Calculated properties

DFT (r2SCAN) gives neutral nitrogen in an interstitial position (N_i) in orthorhombic Sc5BiTe4 [Immm, no. 71] (30-atom cell) a N(E) within ~0.4 eV of E_F of 0.609 states/eV per atom.

r2SCAN+rVV10 predicts that sulfur replacing fluorine (SF) in cubic MgTl2MnF6 [Fm-3m, no. 225] (1 in 18) (remark: doubtful: the moment doesn't fit the electron count, so bands are partly filled on this k-mesh) has a cell spin magnetic moment of 15 Bohr magnetons and a highest spin moment of any atom of 4.417 Bohr magnetons.

vdW-DF2 gives manganese replacing chromium (MnCr) in rhombohedral Ba3Cr2O8 [R-3m, no. 166] (1 in 4) (remark: doubtful: it includes the strain energy of another functional's geometry) a ΔE_sub of 1.1 eV.

hybrid DFT (HSE06) predicts that InGaAlN3 [Cc] has a calculated largest gap near E_F of 2.892 eV and a calculated electronic gap between occupied and empty levels of 2.892 eV.

rMS-RPBEl predicts that a (100)-oriented surface of triclinic CrAu8Ag2 [P-1, no. 2] (9.8 Å film) (remark: not the ground state) has a calculated band-gap energy of 0.0 eV.

rev-vdW-DF2+U gives arsenic replacing zinc (AsZn) (6-fold site) in tetragonal Zn2TiO4 (1 in 8) a calculated electronic gap between occupied and empty levels of 1.018 eV.

DFT (PBEsol) gives arsenic replacing silicon (As_Si) in rhombohedral V3Mn4Si [R-3m, no. 166] (1 in 4) a N(E) within ~0.4 eV of E_F of 0.613 states/eV per atom, a spin polarization near E_F of -21.94 %, a cell spin magnetic moment of 2.827 Bohr magnetons and a highest spin moment of any atom of 0.404 Bohr magnetons.

DFT (r2SCAN) gives a (100)-oriented surface of tetragonal MgRu2Sn2 [P4/mbm, no. 127] (11.2 Å film) a workfunction of 4.4 eV.